DFT results

Compound & Space group & System & Method & Remark & Result \\
\hline
IrTi & Cmcm, no. 63 & - & LDA & - & mean density of states in a window of roughly ±0.4 eV centred on E_F 0.816 states/eV per atom \\
Ti6CN3 & P21/m, no. 11 & - & SCAN+rVV10 & - & mean density of states in a window of roughly ±0.4 eV centred on E_F 0.438 states/eV per atom \\
U2O2Cl5 & Cmmm, no. 65 & - & PBEsol & doubtful & mean density of states in a window of roughly ±0.4 eV centred on E_F 1.239 states/eV per atom; spin polarisation in the vicinity of the Fermi level 97.68 % \\
Ni9Ti2Zr & R-3m, no. 166 & - & PBEsol & - & mean density of states in a window of roughly ±0.4 eV centred on E_F 0.324 states/eV per atom \\
PdPtMgGe & F-43m, no. 216 & neutral germanium-site vacancy, 32-atom supercell & PBEsol & - & mean density of states in a window of roughly ±0.4 eV centred on E_F 0.465 states/eV per atom \\
In2Ag3Au3 & Pmmm, no. 47 & - & HSE06 & - & mean density of states in a window of roughly ±0.4 eV centred on E_F 0.237 states/eV per atom \\
Ru2Si & Pnma, no. 62 & - & TASK & - & mean density of states in a window of roughly ±0.4 eV centred on E_F 0.712 states/eV per atom \\
In4AuPd3Ba2 & C222, no. 21 & - & rev-vdW-DF2 & - & mean density of states in a window of roughly ±0.4 eV centred on E_F 0.571 states/eV per atom \\
SnSc3O & C2/m, no. 12 & substitutional bismuth on the tin site, substitution level 1/6 & PBEsol & - & mean density of states in a window of roughly ±0.4 eV centred on E_F 0.857 states/eV per atom \\
C15 terbium dialuminide & - & substitutional yttrium on the terbium site, Y doping level: 12.5% & HSE06 & doubtful: the cell isn't fully relaxed & mean density of states in a window of roughly ±0.4 eV centred on E_F 0.882 states/eV per atom; spin polarisation in the vicinity of the Fermi level -60.98 %; total spin magnetic moment of the cell 44.83 Bohr magnetons; maximum atom-resolved spin moment 6.237 Bohr magnetons \\
Zr2NaAsTe2 & R-3m, no. 166 & substitutional hafnium on the zirconium site, substitution level 1/8 & r2SCAN & - & mean density of states in a window of roughly ±0.4 eV centred on E_F 0.292 states/eV per atom \\
NiBiF6 & R-3, no. 148 & substitutional lead on the bismuth site, substitution level 1/4 & r2SCAN & doubtful & mean density of states in a window of roughly ±0.4 eV centred on E_F 0.194 states/eV per atom; spin polarisation in the vicinity of the Fermi level 59.94 %; total spin magnetic moment of the cell 5 Bohr magnetons \\